DFT results

| Compound | Symmetry | Case | measured | Functional | Enthalpy of formation [eV/atom] |
|---|---|---|---|---|---|
| Ni$_{2}$B | P6$_{3}$/mmc, hexagonal | - | Ni2B (tetragonal, I4/mcm): formation enthalpy = -63.8 kJ/mol (298 K) | r2SCAN | -0.07 |
| Li$_{4}$ReWS$_{6}$ | R$\bar{3}$, rhombohedral | superlattice with a 1 + 1 repeat | - | r2SCAN | -0.91 |